cubic molybdenum (Mo) (Im-3m), shear plane (112), shear direction [11-1], remaining stresses zero by DFT (r2SCAN) (remark: this method missed its lab check; in r2SCAN an instability sets in before the peak) -> theoretical shear strength at the first true-stress peak 22.4 GPa, theoretical strength as a fraction of the shear modulus (τ_th/μ) 0.166
cubic gallium monoarsenide (GaAs) (F-43m), shear plane (111), shear direction [11-2], constant isotropic confining pressure 4 GPa, all other stresses relaxed, stress and strain zeroed after pressurization by DFT (r2SCAN) (remark: not checked against measurements) -> theoretical shear strength at the first true-stress peak 5.92 GPa, engineering shear strain γ_m corresponding to the stress maximum 31.5 %
orthorhombic nickel monosilicide (NiSi) (Pnma), MnP structure with b < a < c, sheared on the (001) plane in the [010] direction, remaining stresses relaxed to zero by DFT-PBEsol (remark: the same calculation in r2SCAN missed its lab check; not well converged with the k-mesh, so an early peak may not be real) -> theoretical shear strength at the first true-stress peak 8.70 GPa
cubic cadmium(II) telluride (CdTe) (F-43m), shear plane (111), shear direction [11-2], remaining stresses zero by DFT-PBEsol (remark: the same calculation in r2SCAN missed its lab check; another distortion may set in much earlier) -> theoretical shear strength at the first true-stress peak 1.83 GPa
Al2O3 (R-3c), corundum-type structure, in shear on (0001) along [2-1-10], other stresses relaxed by HSE06 on r²SCAN geometries (remark: the same calculation in r2SCAN missed its lab check) -> ideal shear strength (estimated at the r2SCAN peak strain) 18.6 GPa
SiC (P63mc), 4H polytype, in shear on (10-10) along [0001], other stresses relaxed by RPBE (remark: the same calculation in r2SCAN missed its lab check; the crystal gives way abruptly) -> theoretical shear strength at the first true-stress peak 33.5 GPa
AlN (P63mc), wurtzite structure, under a constant hydrostatic pressure of 8 GPa, in shear on (0001) along [1-100], other stresses relaxed, stress and strain counted from the hydrostatic state by DFT-PBEsol (remark: not checked against measurements) -> theoretical shear strength at the first true-stress peak 17.6 GPa, engineering shear strain γ_m corresponding to the stress maximum 26.1 %
cubic tantalum(III) nitride (TaN) (Fm-3m), shear plane (111), shear direction [11-2], remaining stresses zero by DFT (r2SCAN) (remark: this method missed its lab check; in r2SCAN the structure is unstable, or nearly so, even before it's strained; earlier instabilities weren't tested) -> theoretical shear strength at the first true-stress peak 8.10 GPa, theoretical strength as a fraction of the shear modulus (τ_th/μ) 0.077
cubic elemental iron (Fe) (Im-3m), shear plane (001), shear direction [100], remaining stresses zero by RPBE (remark: the same calculation in PBEsol missed its lab check; functionals differ widely for this metal) -> theoretical shear strength at the first true-stress peak 12.7 GPa
Si (Fd-3m), ordered alloy with As on 1 of 16 Si sites, neutral Si15As cell of symmetry F-43m, in shear on (111) along [11-2], other stresses relaxed by HSE06 on r²SCAN geometries (remark: not checked against measurements; a rough estimate, from a coarse k-mesh; earlier instabilities weren't tested) -> ideal shear strength (estimated at the r2SCAN peak strain) 9.99 GPa
cubic wolfram (W) (Im-3m), shear plane (110), shear direction [001], remaining stresses zero by DFT-PBEsol (remark: the same calculation in r2SCAN missed its lab check) -> theoretical shear strength at the first true-stress peak 29.5 GPa
cubic cobalt disilicide (CoSi₂) (Fm-3m), fluorite-type structure, under a constant hydrostatic pressure of 8 GPa, in shear on (001) along [110], other stresses relaxed, stress and strain counted from the hydrostatic state by RPBE (remark: not checked against measurements; the structure may change to another form before the highest stress; in r2SCAN an instability sets in before the peak) -> theoretical shear strength at the first true-stress peak 25.2 GPa, engineering shear strain γ_m corresponding to the stress maximum 35 %
GaN (P63mc), wurtzite structure, in shear on (10-11) along [-12-10], other stresses relaxed by DFT (r2SCAN) (remark: this method missed its lab check) -> theoretical shear strength at the first true-stress peak 24.1 GPa, theoretical strength as a fraction of the shear modulus (τ_th/μ) 0.221
TiN (Fm-3m), in shear on (001) along [100], other stresses relaxed by DFT (r2SCAN) (remark: this method missed its lab check) -> theoretical shear strength at the first true-stress peak 39.0 GPa, theoretical strength as a fraction of the shear modulus (τ_th/μ) 0.212
cubic platinum (Pt) (Fm-3m), shear plane (111), shear direction [11-2], remaining stresses zero by DFT-PBEsol (remark: the same calculation in r2SCAN missed its lab check; sensitive to the electronic smearing) -> theoretical shear strength at the first true-stress peak 1.78 GPa
cubic indium monophosphide (InP) (F-43m), shear plane (111), shear direction [11-2], constant isotropic confining pressure 8 GPa, all other stresses relaxed, stress and strain zeroed after pressurization by HSE06 on r²SCAN geometries (remark: not checked against measurements; a rough estimate, from a coarse k-mesh) -> ideal shear strength (estimated at the r2SCAN peak strain) 3.68 GPa
cubic aluminium (Al) (Fm-3m), relaxed shear on the (111) plane in the [11-2] direction at a fixed hydrostatic pressure of −2 GPa, stress and strain measured from equilibrium at that pressure by DFT-PBEsol (remark: not checked against measurements; in r2SCAN an instability sets in before the peak) -> theoretical shear strength at the first true-stress peak 2.99 GPa, engineering shear strain γ_m corresponding to the stress maximum 19.6 %
hexagonal zirconium boride (ZrB₂) (P6/mmm), AlB₂-type phase, under pure shear stress on (10-10) along [0001] by RPBE (remark: the same calculation in r2SCAN missed its lab check; the crystal gives way abruptly) -> theoretical shear strength at the first true-stress peak 46.0 GPa
cubic gold (Au) (Fm-3m), shear plane (110), shear direction [1-10], remaining stresses zero by DFT-PBEsol (remark: the same calculation in r2SCAN missed its lab check; so low a stress is rough, and there may be a later peak) -> theoretical shear strength at the first true-stress peak 0.94 GPa
cubic copper (Cu) (Fm-3m), shear plane (110), shear direction [001], remaining stresses zero by DFT (r2SCAN) (remark: this method missed its lab check; in r2SCAN an instability sets in before the peak) -> theoretical shear strength at the first true-stress peak 16.4 GPa, theoretical strength as a fraction of the shear modulus (τ_th/μ) 0.178
WSi2 (I4/mmm), C11b structure, in shear on (013) along [100], other stresses relaxed by DFT-PBEsol (remark: the same calculation in r2SCAN missed its lab check) -> theoretical shear strength at the first true-stress peak 29.0 GPa
cubic aluminium arsenide (AlAs) (F-43m), shear plane (111), shear direction [1-10], remaining stresses zero by DFT (r2SCAN) (remark: this method missed its lab check) -> theoretical shear strength at the first true-stress peak 7.64 GPa, theoretical strength as a fraction of the shear modulus (τ_th/μ) 0.209
cubic palladium (Pd) (Fm-3m), shear plane (111), shear direction [1-10], remaining stresses zero by DFT (r2SCAN) (remark: this method missed its lab check; a lower, probably false magnetic state was set aside) -> theoretical shear strength at the first true-stress peak 2.17 GPa, theoretical strength as a fraction of the shear modulus (τ_th/μ) 0.076
tetragonal moly disilicide (MoSi₂) (I4/mmm), C11b, [100](001) shear, all other σ_ij = 0 by DFT-PBEsol (remark: the same calculation in r2SCAN missed its lab check) -> theoretical shear strength at the first true-stress peak 36.4 GPa
trigonal lanthanum sesquioxide (La₂O₃) (P-3m1), A-type structure, in shear on (11-20) along [0001], other stresses relaxed by RPBE (remark: the same calculation in r2SCAN missed its lab check; the indices depend on the axes' setting, which may be turned 180° about c from the usual one) -> theoretical shear strength at the first true-stress peak 5.91 GPa
cubic elemental rhodium (Rh) (Fm-3m), shear plane (111), shear direction [11-2], constant isotropic confining pressure 4 GPa, all other stresses relaxed, stress and strain zeroed after pressurization by RPBE (remark: not checked against measurements) -> theoretical shear strength at the first true-stress peak 11.9 GPa, engineering shear strain γ_m corresponding to the stress maximum 15.3 %
hexagonal trisilicon tetranitride (Si₃N₄) (P6₃/m), β-Si₃N₄ structure, (01-10)[2-1-10] shear, other stress components relaxed by RPBE (remark: the same calculation in r2SCAN missed its lab check) -> theoretical shear strength at the first true-stress peak 19.0 GPa
rhombohedral lithium metaniobate (LiNbO₃) (R3c), LiNbO₃-type phase, under pure shear stress on (0001) along [2-1-10] by DFT (r2SCAN) (remark: this method missed its lab check) -> theoretical shear strength at the first true-stress peak 7.16 GPa, theoretical strength as a fraction of the shear modulus (τ_th/μ) 0.122
germanium (Ge) (Fd-3m), ordered alloy formed by replacing 1 out of every 2 Ge atoms with Sn, GeSn (F-43m), uncharged cell, pure shear stress on (111) along [11-2], other stresses zero by DFT-PBEsol (remark: not checked against measurements; earlier instabilities weren't tested) -> theoretical shear strength at the first true-stress peak 3.09 GPa, engineering shear strain γ_m corresponding to the stress maximum 21 %, change in ideal shear strength relative to the pure host -34.8 %
cubic boron nitride (BN) (F-43m), shear plane (111), shear direction [1-10], remaining stresses zero by HSE06 on r²SCAN geometries (remark: the same calculation in r2SCAN missed its lab check) -> ideal shear strength (estimated at the r2SCAN peak strain) 80.0 GPa
cubic zirconium(III) nitride (ZrN) (Fm-3m), shear plane (111), shear direction [11-2], remaining stresses zero by DFT-PBEsol (remark: the same calculation in r2SCAN missed its lab check; in r2SCAN an instability sets in before the peak) -> theoretical shear strength at the first true-stress peak 44.2 GPa
monoclinic hafnium(IV) oxide (HfO₂) (P2₁/c), baddeleyite-type, a < b < c setting, β = 100°, relaxed (pure) shear on the (101)[010] slip system by DFT-PBEsol (remark: the same calculation in r2SCAN missed its lab check) -> theoretical shear strength at the first true-stress peak 13.0 GPa